First-principles data

Calculations on SrGeO3 [P212121] with PBE yield a ΔE_f of -2.27 eV/atom.